Simulation summary

r2SCAN+rVV10 predicts that the reaction O-H* + Si2H6 → O-SiH3* + SiH4 on non-crystalline HfO2 with 6.7 surface OH groups per square nanometer (slab cell with a surface area of 1.19 nm²) (remark: this method missed its lab check on barriers; one patch of a glass that a learned potential made) has an energy barrier with respect to the adsorbed state of 0.94 eV and a transition-state level, with the zero of energy at the separated reactants of 0.34 eV.

transition-state theory on optB88-vdW//r2SCAN+rVV10 gives the reaction GeCl4 → GeCl3* + Cl* on H-terminated Si0.5Ge0.5(100)-(2×1) (one H per dimer atom) (A = 1.22 nm², P = 10 Pa) (remark: r2SCAN+rVV10 missed its lab check on sticking probabilities; one random arrangement of the alloy; other bonds change too; with estimated vibrations) a log10 of the net rate per site in s⁻¹ at 150 °C, for this reaction in the absence of competing ones of -11.4, a log10 of the net rate per site in s⁻¹ at 250 °C, for this reaction in the absence of competing ones of -9.1, a log10 of the net rate per site in s⁻¹ at 350 °C, for this reaction in the absence of competing ones of -7.5 and a log10 of the net rate per site in s⁻¹ at 450 °C, for this reaction in the absence of competing ones of -6.7.

r2SCAN+rVV10 predicts that the reaction AlMe2(OiPr) → C5H12AlO* + H* (by C-H scission; AlMe2(OiPr) = isopropoxodimethylaluminium) on OH-terminated disordered RuO2 layer on Ru(0001) at 3.8 OH/nm², modelling native ruthenium oxide (slab cell with a surface area of 1.57 nm²) (remark: this method missed its lab check on barriers; a lower, reacted state exists; one patch of a glass that a learned potential made; other bonds change too; the adsorbed molecule has a nearly broken bond; the reference surface relaxed to a lower form) has an energy barrier with respect to the adsorbed state of 1.91 eV.

optB88-vdW//r2SCAN+rVV10 predicts that TiI4 adsorbed on a full inhibitor layer of butanethiol (bound by BuSH → C4H9S* + ½ H2; 6.1 per nm²) on bare Cu(111) surface (slab cell with a surface area of 1.48 nm²) (remark: not checked against measurements) has an energy of molecular adsorption, with negative values meaning bound of -0.75 eV.

transition-state theory on optB88-vdW//r2SCAN+rVV10 gives the reaction MoO2(acac)2 → C10H13MoO6* + H* (by C-H scission; MoO2(acac)2 = bis(acetylacetonato)dioxomolybdenum) at a full inhibitor layer of butanethiol (bound by BuSH → C4H9S* + ½ H2; 6.1 per nm²), less one molecule per cell, on bare W(110) surface (A = 1.48 nm², P = 10 Pa) (remark: not checked against measurements; an unconfirmed saddle; assumes that the H is carried off; the reference layer relaxed to a lower form; with estimated vibrations) a log10 of the net rate per site in s⁻¹ at 150 °C, for this reaction in the absence of competing ones of -8.9, a log10 of the net rate per site in s⁻¹ at 250 °C, for this reaction in the absence of competing ones of -8.3 and a log10 of the net rate per site in s⁻¹ at 350 °C, for this reaction in the absence of competing ones of -7.9.

transition-state theory on ωB97M-V//r2SCAN+rVV10 predicts that the reaction [C6H6O3P]* + Ru(tmm)(CO)3 → [C6H6O3P]Ru(tmm)(CO)2* + CO (Ru(tmm)(CO)3 = tricarbonyl(trimethylenemethane)ruthenium) at a full inhibitor layer of phenylphosphonic acid (bound by PhPO3H2 + OH* → PC6H6O3* + H2O; 3.4 per nm²) on non-crystalline SiO2 with 4.1 surface OH groups per square nanometer (A = 1.45 nm², P = 10 Pa) (remark: not checked against measurements; an unconfirmed saddle; one patch of a glass that a learned potential made; the slab has a lower form; with estimated vibrations) has a log10 of the net rate per site in s⁻¹ at 150 °C, for this reaction in the absence of competing ones of -13.7, a log10 of the net rate per site in s⁻¹ at 250 °C, for this reaction in the absence of competing ones of -11.4 and a log10 of the net rate per site in s⁻¹ at 350 °C, for this reaction in the absence of competing ones of -9.9.

transition-state theory on r2SCAN+rVV10 gives GaCl3 adsorbed on a full inhibitor layer of butanethiol (bound by BuSH → C4H9S* + ½ H2; 5.6 per nm²) on pristine (100) surface of TiN (slab cell with a surface area of 1.78 nm²) (remark: not checked against measurements; the reference layer relaxed to a lower form; with estimated vibrations) a common logarithm of k_des in s⁻¹ for the molecularly adsorbed species leaving intact at 150 °C of 12.5.

r2SCAN+rVV10 gives the reaction N-H* + HfCp(NMe2)3 → N-Hf(C5H5)(NMe2)2* + HNMe2 (HfCp(NMe2)3 = (cyclopentadienyl)tris(dimethylamido)hafnium) on amorphous Si3N4 with 4.3 NH2 and 4.3 NH per nm² (1.16 nm² cell) (remark: not checked against measurements; its edge-sharing tetrahedra may be unusually reactive; one patch of a glass that a learned potential made; the slab has a lower form) a reaction energy to the adsorbed products, relative to the separated reactants of -0.99 eV, a ΔE, separated reactants → separated products of -0.83 eV and a byproduct desorption energy, E_des of 0.16 eV.